Simulation summary

rev-vdW-DF2 predicts that Ta(CH3)3Cl2 adsorbed on Si-terminated TaSi2(10-12) precovered with 11.8 Si per nm² (1.53 nm² cell) has a shortest bond from adsorbate Ta to surface Si of 2.97 Å, a longest Ta-C bond length within the adsorbate of 2.18 Å and a longest Ta-Cl bond length within the adsorbate of 2.34 Å.